rhombohedral CuAuO2 (copper gold oxide) (R-3m) was studied in revTPSS, where its near-Fermi-level density of states (DOS, window half-width ≈ 0.2 eV) equals 0.478 states/eV per atom and its mean carrier speed at the Fermi energy equals 3.371 10⁵ m/s.

As measured, unstrained Ta2O5 (phase not stated) has a density of 8.24 g/cm³. orthorhombic tantalum pentoxide (Cmmm) (under biaxial strain of -1.2% in the (010) plane) was studied in DFT (PBEsol), where its unit-cell edge length a equals 3.799 Å, its b equals 13.12 Å, its c-axis length equals 3.819 Å, its ρ_calc equals 7.710 g/cc, its average nearest-neighbor distance ⟨d_NN⟩ equals 1.926 Å and its d_min(O–first shell) equals 1.905 Å.

rhombohedral RhCu3 intermetallic (R-3m) was studied in PET-OMat-S (machine-learned potential), where its lowest optical phonon frequency at Γ (imaginary shown as negative) equals 77.90 cm^-1.

cubic ordered Sr0.5Ca0.5SnO3 (Fm-3m) was studied in AM05 (remark: doubtful), where its hole conductivity effective mass (directional harmonic mean) equals 1.013 m0.